Calculated properties

At the GGA-PBE level, Mo4W4Nb3Ta (space group #8) (uniaxial strain ∥ [100]: -1.5%) shows a length of lattice vector a of 8.976 Å, a b lattice parameter of 6.445 Å, a unit-cell edge length c of 7.208 Å, a mass per unit volume of 13.23 g/cm³, a mean nearest-neighbour distance of 2.743 Å and a shortest Ta–X distance (X in the first shell) of 2.762 Å.
At the GGA-PBE level, chalcopyrite copper gallium diselenide shows a length of lattice vector a of 5.672 Å, a unit-cell edge length c of 11.26 Å, a mass per unit volume of 5.339 g/cm³, a mean nearest-neighbour distance of 2.440 Å, a shortest Se–X distance (X in the first shell) of 2.430 Å and a longest Se bond length in the first coordination shell of 2.471 Å. As measured, CuGaSe2 (I-42d) has a = 5.604, c = 11.089 Å (chalcopyrite) and a density of 5.56 g/cm³ (chalcopyrite).
According to GGA-PBEsol, In4Ag6AuNi (space group #8) has a length of lattice vector a of 10.07 Å, a b lattice parameter of 9.557 Å, a unit-cell edge length c of 5.069 Å, a mass per unit volume of 10.67 g/cm³, a mean nearest-neighbour distance of 2.814 Å and a conventional-cell β of 119.6 °.
According to GGA-PBEsol, SnAl2CdSb4 (space group #8) has a length of lattice vector a of 14.85 Å, a b lattice parameter of 4.474 Å, a unit-cell edge length c of 7.744 Å, a mass per unit volume of 5.059 g/cm³, a mean nearest-neighbour distance of 2.698 Å and a conventional-cell β of 99.87 °.
At the GGA-PBEsol level, PbSiS3 (space group #161) (uniaxial strain ∥ [0001]: -2%) shows a length of lattice vector a of 6.626 Å, a unit-cell edge length c of 20.83 Å, a mass per unit volume of 4.170 g/cm³, a mean nearest-neighbour distance of 2.218 Å, a shortest S–X distance (X in the first shell) of 2.047 Å and a longest S bond length in the first coordination shell of 2.047 Å.
At the GGA-PBEsol level, Co4NiPtCu2 (space group P2/m) shows a length of lattice vector a of 4.306 Å, a b lattice parameter of 2.557 Å, a unit-cell edge length c of 8.410 Å, a mass per unit volume of 11.26 g/cm³, a mean nearest-neighbour distance of 2.475 Å and a conventional-cell β of 100.8 °.
At the GGA-PBEsol level, Ti2SiGe (space group Pmmm) (-1% biaxial strain in the (001) plane) shows a length of lattice vector a of 3.591 Å, a b lattice parameter of 3.735 Å, a unit-cell edge length c of 4.413 Å, a mass per unit volume of 5.513 g/cm³, a mean nearest-neighbour distance of 2.591 Å and a shortest Si–X distance (X in the first shell) of 2.591 Å.
At the GGA-PBE level, Hg4S2SeTe (space group #156) (-3% isotropic strain within the (11-20) plane) shows a length of lattice vector a of 4.345 Å, a unit-cell edge length c of 28.06 Å, a mass per unit volume of 7.530 g/cm³, a mean nearest-neighbour distance of 2.620 Å, a shortest S–X distance (X in the first shell) of 2.556 Å and a longest S bond length in the first coordination shell of 2.675 Å.
According to GGA-PBE, Cd6SSe4Te (space group #156) has a length of lattice vector a of 4.399 Å, a unit-cell edge length c of 21.58 Å, a mass per unit volume of 5.280 g/cm³ and a mean nearest-neighbour distance of 2.670 Å.
At the GGA-PBE level, PbBaPI (space group #25) shows a length of lattice vector a of 4.391 Å, a b lattice parameter of 5.250 Å, a unit-cell edge length c of 8.490 Å, a mass per unit volume of 4.263 g/cm³ and a mean nearest-neighbour distance of 2.994 Å.
At the GGA-PBE level, AlSc2YN4 (space group #139) shows a length of lattice vector a of 4.612 Å, a unit-cell edge length c of 8.832 Å, a mass per unit volume of 4.629 g/cm³, a mean nearest-neighbour distance of 2.154 Å, a shortest Y–X distance (X in the first shell) of 2.306 Å and a longest Y bond length in the first coordination shell of 2.385 Å.
At the PBE+D3(BJ) level, InGaSe2 (space group R3m) (+1% biaxial strain in the (0001) plane) shows a length of lattice vector a of 3.932 Å, a unit-cell edge length c of 24.18 Å, a mass per unit volume of 5.270 g/cm³, a mean nearest-neighbour distance of 2.578 Å, a shortest In–X distance (X in the first shell) of 2.618 Å and a longest In bond length in the first coordination shell of 2.635 Å.
According to GGA-PBE, GaInPAs (space group #156) has a length of lattice vector a of 4.120 Å, a unit-cell edge length c of 13.68 Å, a mass per unit volume of 4.796 g/cm³ and a mean nearest-neighbour distance of 2.508 Å.
According to GGA-PBE, TiNbPb2O6 (space group #123) (uniaxial strain ∥ [110]: +2%) has a length of lattice vector a of 4.052 Å, a unit-cell edge length c of 8.026 Å, a mass per unit volume of 8.209 g/cm³, a mean nearest-neighbour distance of 2.160 Å, a shortest O–X distance (X in the first shell) of 1.993 Å and a longest O bond length in the first coordination shell of 2.026 Å.
According to GGA-PBEsol, Cu2LiF5 (space group #63) (uniaxial strain ∥ [001]: +2.4%) has a length of lattice vector a of 3.805 Å, a b lattice parameter of 10.24 Å, a unit-cell edge length c of 9.956 Å, a mass per unit volume of 3.920 g/cm³, a mean nearest-neighbour distance of 1.919 Å and a shortest F–X distance (X in the first shell) of 1.891 Å.
At the r²SCAN level, ZnHgS2 (space group #186) (uniaxial strain ∥ [1-100]: +0.75%) shows a length of lattice vector a of 3.993 Å, a unit-cell edge length c of 26.45 Å, a mass per unit volume of 6.034 g/cm³, a mean nearest-neighbour distance of 2.389 Å, a shortest S–X distance (X in the first shell) of 2.313 Å and a longest S bond length in the first coordination shell of 2.542 Å.
At the GGA-PBE level, In2PAs (space group #166) shows a length of lattice vector a of 3.973 Å, a unit-cell edge length c of 19.76 Å, a mass per unit volume of 6.188 g/cm³, a mean nearest-neighbour distance of 2.800 Å and a min. NN distance for In of 2.776 Å.
According to r²SCAN, Mo3W (space group #12) (-1% isotropic strain within the (010) plane) has a length of lattice vector a of 9.392 Å, a b lattice parameter of 4.502 Å, a unit-cell edge length c of 6.257 Å, a mass per unit volume of 12.56 g/cm³, a mean nearest-neighbour distance of 2.708 Å and a shortest Mo–X distance (X in the first shell) of 2.708 Å.
According to GGA-PBEsol, hexagonal divanadium nitride (uniaxial strain ∥ [11-20]: +1%) has a length of lattice vector a of 4.869 Å, a unit-cell edge length c of 4.496 Å, a mass per unit volume of 6.216 g/cm³, a mean nearest-neighbour distance of 1.978 Å, a shortest N–X distance (X in the first shell) of 1.976 Å and a longest N bond length in the first coordination shell of 1.987 Å. When unstrained V2N (P-31m) is measured, the density is 5.99 g/cm³ (specific gravity). When unstrained V2N (β, hexagonal ε-Fe2N type, P-31m) is measured, a = 4.91, c = 4.541 Å (at nitrogen-rich phase boundary).
According to GGA-PBEsol, Al5InAs6 (space group #156) has a length of lattice vector a of 4.064 Å, a unit-cell edge length c of 19.92 Å, a mass per unit volume of 4.075 g/cm³ and a mean nearest-neighbour distance of 2.468 Å.
According to PBE+U, NiCu2KF7 (space group #15) has a length of lattice vector a of 12.81 Å, a b lattice parameter of 7.696 Å, a unit-cell edge length c of 6.988 Å and a conventional-cell β of 120.4 °.
At the GGA-PBE level, Ti3Fe3B (space group Fd-3m) shows a length of lattice vector a of 11.35 Å.
At the DFT-LDA level, ZnMn6GeC2 (space group #123) shows a length of lattice vector a of 3.722 Å, a unit-cell edge length c of 7.464 Å, a mass per unit volume of 7.896 g/cm³, a mean nearest-neighbour distance of 2.009 Å, a shortest Zn–X distance (X in the first shell) of 2.632 Å and a longest Zn bond length in the first coordination shell of 2.685 Å.
At the GGA-PBEsol level, Al5Mg2 (space group #139) (uniaxial strain ∥ [110]: -2.4%) shows a length of lattice vector a of 2.902 Å, a unit-cell edge length c of 29.11 Å, a mass per unit volume of 2.488 g/cm³, a mean nearest-neighbour distance of 2.846 Å, a shortest Mg–X distance (X in the first shell) of 2.902 Å and a longest Mg bond length in the first coordination shell of 3.028 Å.